DFT results

* AlGaN2 (Cmmm): r2SCAN volume 11.4 Å³/atom
* LiHTe (Ama2): optPBE-vdW volume 23.6 Å³/atom
* Cs2PtF6 (Fm-3m): mBEEF volume 21.4 Å³/atom
* Ba2IrZnO6 (Fm-3m), -2% biaxial strain in the (001) plane: HSE06 (remark: not the ground state) volume 13.0 Å³/atom